DFT results

When Re2IrNi3Ga2 [P-4m2, no. 115] is calculated with DFT (LDA), the theoretical band gap is 0.00 eV.

We ran HSE06+D3 on Kr [Im-3m, no. 229] and found that its a-axis length is 4.807 angstrom, its volumetric mass density is 2.505 g/cc, its mean nearest-neighbour distance is 4.163 angstrom, its shortest Kr nearest-neighbour distance is 4.163 angstrom and its first-shell Kr bond distance (max.) is 4.163 angstrom. When Kr (solid, Fm-3m) is measured, the density is 2.801 g/cm³ (115.76 K, solid at melting point).

When HfSiGe2O8 [P-1, no. 2] (ordering with P-1 symmetry, 50% of pairs unlike) is calculated with DFT-HSE06, the theoretical band gap is 4.36 eV.

We ran DFT-PBEsol on Ta4Co3Ir3Al6 [Fmm2, no. 42] (ordering with Fmm2 symmetry, 75% of pairs unlike) and found that its volume per atom is 14.2 Å³ per atom.

When LiLa2AuO2Te2 [P-4m2] (on the lattice of LiLa2AuO2Se2) is calculated with DFT-HSE06, the me* is 0.33 m_e.

We ran DFT (LDA) on Al4GaNP4 [Imm2, no. 44] (uniaxially strained by +2% along [001], zero transverse strain) and found that its me* is 0.18 m_e.

We ran r2SCANh on Pb2GeO4 [I4/mmm] (at 16 GPa) and found that its theoretical Eg (direct) is 3.132 eV.

We ran DFT-HSE06 on Tl2TeCl4Br2 [I4/mmm, no. 139] and found that its theoretical Eg (direct) is 3.252 eV.